DFT results

an O vacancy with 2 N in place of 2 O beside it near the interface of amorphous La2O3 on amorphous SiO2, 0.5 Å into the amorphous La2O3 from interface 1 by HISS (remark: one site in one model; a metastable level in HSE06; involves a charge at which the stack's own anions bond to each other; the same calculation in HSE06 missed its lab check) -> transition level above valence band of amorphous La2O3 (+2/+1) 2.27 eV
O vacancy near the amorphous La₂O₃/amorphous HfO₂ interface, z = 1.3 Å into a-HfO₂ (z = 0 at interface 1), bonding neighbors: 3 Hf, 1 La by HISS (remark: one site in one model; a metastable level in HSE06; the glass itself may hold the carrier; not converged with the cell's size; the same calculation in HSE06 missed its lab check) -> transition level above valence band of amorphous La2O3 (-1/-2) 4.80 eV